Calculated properties

With PBEsol + Boltzmann transport with a constant mean free path, we obtain for fcc Ca (r2SCAN structure) (remark: the same calculation in r2SCAN missed its lab check) an apparent charge-carrier density from the modulus of the mean Hall constant at 295 K of 17.9 ×10²² cm⁻³ and a Hall mobility at 295 K normalized to a 1 nm mean free path of 0.281 cm²/(V s).
Calculations on the Ba-Pb compound Ba3Pb5 [Cmcm] (r2SCAN structure, axes b < a < c) with r2SCAN + Boltzmann transport with a constant mean free path (remark: this method missed its lab check; the bands' parts of the mean Hall coefficient nearly cancel, so unequal scattering could change even its sign) yield an apparent charge-carrier density from the modulus of the mean Hall constant at 295 K of 3.33 ×10²² cm⁻³ and a Hall mobility at 295 K normalized to a 1 nm mean free path of 0.483 cm²/(V s).
With HSE06 + Boltzmann transport with a constant mean free path, we obtain for m-Ni4B3 (r2SCAN structure, axes b < a < c) (remark: the same calculation in r2SCAN missed its lab check) an apparent charge-carrier density from the modulus of the mean Hall constant at 295 K of 5.28 ×10²² cm⁻³ and a Hall mobility at 295 K normalized to a 1 nm mean free path of 0.661 cm²/(V s).
With PBEsol + Boltzmann transport with a constant mean free path, we obtain for V3B2 [P4/mbm] (r2SCAN structure) (remark: the same calculation in r2SCAN missed its lab check) an apparent charge-carrier density from the modulus of the mean Hall constant at 295 K of 2.47 ×10²² cm⁻³ and a Hall mobility at 295 K normalized to a 1 nm mean free path of 1.91 cm²/(V s).
Calculations on MgNi6Ge6 [P6/mmm] (r2SCAN structure) with r2SCAN + Boltzmann transport with a constant mean free path (remark: this method missed its lab check; so anisotropic that a polycrystal's value can lie far from the mean) yield an apparent charge-carrier density from the modulus of the mean Hall constant at 295 K of 2.32 ×10²² cm⁻³ and a Hall mobility at 295 K normalized to a 1 nm mean free path of 2.06 cm²/(V s).
With LAK + Boltzmann transport with a constant mean free path, we obtain for fcc K (r2SCAN structure) (remark: the same calculation in r2SCAN missed its lab check) an apparent charge-carrier density from the modulus of the mean Hall constant at 295 K of 1.30 ×10²² cm⁻³ and a Hall mobility at 295 K normalized to a 1 nm mean free path of 2.09 cm²/(V s).
Calculations on Y2Ni3Si5 [Ibam] (r2SCAN structure, axes c < a < b) with r2SCAN + Boltzmann transport with a constant mean free path (remark: this method missed its lab check) yield an apparent charge-carrier density from the modulus of the mean Hall constant at 295 K of 0.701 ×10²² cm⁻³ and a Hall mobility at 295 K normalized to a 1 nm mean free path of 3.72 cm²/(V s).
Calculations on IrCuB [Fdd2] (r2SCAN structure, axes c < a < b) with r2SCAN + spin-orbit coupling + Boltzmann transport with a constant mean free path (remark: the same calculation in r2SCAN missed its lab check) yield an apparent charge-carrier density from the modulus of the mean Hall constant at 295 K of 3.58 ×10²² cm⁻³ and a Hall mobility at 295 K normalized to a 1 nm mean free path of 0.475 cm²/(V s).
With PBEsol + Boltzmann transport with a constant mean free path, we obtain for VRh [P4/mmm] (r2SCAN structure) (remark: the same calculation in r2SCAN missed its lab check; the lattice has imaginary phonons at 295 K in one or more functionals) an apparent charge-carrier density from the modulus of the mean Hall constant at 295 K of 8.60 ×10²² cm⁻³ and a Hall mobility at 295 K normalized to a 1 nm mean free path of 1.41 cm²/(V s).
With HSE06 + Boltzmann transport with a constant mean free path, we obtain for D022 NbPd3 [I4/mmm] (r2SCAN structure) (remark: the same calculation in r2SCAN missed its lab check) an apparent charge-carrier density from the modulus of the mean Hall constant at 295 K of 3.56 ×10²² cm⁻³ and a Hall mobility at 295 K normalized to a 1 nm mean free path of 1.19 cm²/(V s).
Calculations on the Y-Au-Al compound YAuAl [Pnma] (r2SCAN structure, axes b < a < c) with LAK + Boltzmann transport with a constant mean free path (remark: the same calculation in r2SCAN missed its lab check; so anisotropic that a polycrystal's value can lie far from the mean) yield an apparent charge-carrier density from the modulus of the mean Hall constant at 295 K of 4.33 ×10²² cm⁻³ and a Hall mobility at 295 K normalized to a 1 nm mean free path of 0.795 cm²/(V s).
With LAK + Boltzmann transport with a constant mean free path, we obtain for AuCu3-type YIn3 [Pm-3m] (r2SCAN structure) (remark: the same calculation in r2SCAN missed its lab check) an apparent charge-carrier density from the modulus of the mean Hall constant at 295 K of 3.92 ×10²² cm⁻³ and a Hall mobility at 295 K normalized to a 1 nm mean free path of 1.37 cm²/(V s).
With HSE06 + Boltzmann transport with a constant mean free path, we obtain for the calcium copper phosphide CaCu4P2 [P42/mnm] (r2SCAN structure) (remark: the same calculation in r2SCAN missed its lab check; so anisotropic that a polycrystal's value can lie far from the mean) an apparent charge-carrier density from the modulus of the mean Hall constant at 295 K of 1.76 ×10²² cm⁻³ and a Hall mobility at 295 K normalized to a 1 nm mean free path of 0.965 cm²/(V s).
With HSE06 + Boltzmann transport with a constant mean free path, we obtain for CrB-type YSi [Cmcm] (r2SCAN structure, axes c < a < b) (remark: the same calculation in r2SCAN missed its lab check; so anisotropic that a polycrystal's value can lie far from the mean) an apparent charge-carrier density from the modulus of the mean Hall constant at 295 K of 6.10 ×10²² cm⁻³ and a Hall mobility at 295 K normalized to a 1 nm mean free path of 0.578 cm²/(V s).
With r2SCAN + spin-orbit coupling + Boltzmann transport with a constant mean free path, we obtain for Bi3Se4 [R-3m] (r2SCAN structure) (remark: the same calculation in r2SCAN missed its lab check; without dispersion, so weakly bound layers or chains may lie too far apart; so anisotropic that a polycrystal's value can lie far from the mean) an apparent charge-carrier density from the modulus of the mean Hall constant at 295 K of 0.829 ×10²² cm⁻³ and a Hall mobility at 295 K normalized to a 1 nm mean free path of 1.97 cm²/(V s).
With r2SCAN + spin-orbit coupling + Boltzmann transport with a constant mean free path, we obtain for WNi4 [I4/m] (r2SCAN structure) (remark: the same calculation in r2SCAN missed its lab check) an apparent charge-carrier density from the modulus of the mean Hall constant at 295 K of 4.82 ×10²² cm⁻³ and a Hall mobility at 295 K normalized to a 1 nm mean free path of 1.03 cm²/(V s).
With HSE06 + Boltzmann transport with a constant mean free path, we obtain for the Rb-Au compound RbAu5 [P6/mmm] (r2SCAN structure) (remark: the same calculation in r2SCAN missed its lab check) an apparent charge-carrier density from the modulus of the mean Hall constant at 295 K of 3.16 ×10²² cm⁻³ and a Hall mobility at 295 K normalized to a 1 nm mean free path of 1.04 cm²/(V s).
With r2SCAN + spin-orbit coupling + Boltzmann transport with a constant mean free path, we obtain for the La-Ir compound LaIr3 [R-3m] (r2SCAN structure) (remark: the same calculation in r2SCAN missed its lab check) an apparent charge-carrier density from the modulus of the mean Hall constant at 295 K of 5.67 ×10²² cm⁻³ and a Hall mobility at 295 K normalized to a 1 nm mean free path of 0.480 cm²/(V s).
Calculations on the Ti-Be compound TiBe [Pm-3m] (r2SCAN structure) with LAK + Boltzmann transport with a constant mean free path (remark: the same calculation in r2SCAN missed its lab check) yield an apparent charge-carrier density from the modulus of the mean Hall constant at 295 K of 0.476 ×10²² cm⁻³ and a Hall mobility at 295 K normalized to a 1 nm mean free path of 4.49 cm²/(V s).
Calculations on potarite (PdHg) [P4/mmm] (r2SCAN structure) with r2SCAN + spin-orbit coupling + Boltzmann transport with a constant mean free path (remark: the same calculation in r2SCAN missed its lab check) yield an apparent charge-carrier density from the modulus of the mean Hall constant at 295 K of 36.4 ×10²² cm⁻³ and a Hall mobility at 295 K normalized to a 1 nm mean free path of 0.134 cm²/(V s).
Calculations on filled skutterudite LaRu4Sb12 (r2SCAN structure) with PBEsol + Boltzmann transport with a constant mean free path (remark: the same calculation in r2SCAN missed its lab check) yield an apparent charge-carrier density from the modulus of the mean Hall constant at 295 K of 0.387 ×10²² cm⁻³ and a Hall mobility at 295 K normalized to a 1 nm mean free path of 4.32 cm²/(V s).
With r2SCAN + spin-orbit coupling + Boltzmann transport with a constant mean free path, we obtain for the tungsten nickel nitride W3Ni2N [P4132] (r2SCAN structure) (remark: the same calculation in r2SCAN missed its lab check) an apparent charge-carrier density from the modulus of the mean Hall constant at 295 K of 3.10 ×10²² cm⁻³ and a Hall mobility at 295 K normalized to a 1 nm mean free path of 0.469 cm²/(V s).
With HSE06 + Boltzmann transport with a constant mean free path, we obtain for the Ba-Ga-Al compound Ba3Ga2Al3 [P63/mmc] (r2SCAN structure) (remark: the same calculation in r2SCAN missed its lab check) an apparent charge-carrier density from the modulus of the mean Hall constant at 295 K of 0.678 ×10²² cm⁻³ and a Hall mobility at 295 K normalized to a 1 nm mean free path of 3.02 cm²/(V s).
Calculations on NaAu2 [Fd-3m] (r2SCAN structure) with PBEsol + Boltzmann transport with a constant mean free path (remark: the same calculation in r2SCAN missed its lab check) yield an apparent charge-carrier density from the modulus of the mean Hall constant at 295 K of 3.76 ×10²² cm⁻³ and a Hall mobility at 295 K normalized to a 1 nm mean free path of 1.07 cm²/(V s).